NaH6TeO6F in R3 by r²SCAN+rVV10 -> rms displacement along one axis at 298 K (Na) 0.126 Å, rms displacement along one axis at 298 K (H) 0.155 Å, rms displacement along one axis at 298 K (Te) 0.085 Å, rms displacement along one axis at 298 K (O) 0.114 Å, rms displacement along one axis at 298 K (F) 0.121 Å
ZrTaAu in P4/nmm by DFT-r2SCAN -> field gradient Vzz (Au) -15.6 ×10²¹ V/m², field gradient's asymmetry (Au) 0.00, quadrupole coupling size (Au) 206 MHz, highest NQR line (Au) 103 MHz
weberite-type Y3TaO7 in C2221, N_O defect, Wyckoff site 4b, x = 0, y = 0.43, z = 0.25, growth conditions minimizing the defect formation energy by r²SCAN with HSE06 band edges -> formation energy with Fermi level in mid gap 0.83 eV
In0.4375Al0.5625P/MgS on GaAs(110) by HSE06 + spin-orbit coupling (remark: this method failed a lab check: barrier for electrons) -> electron barrier from the first layer into the second 0.303 eV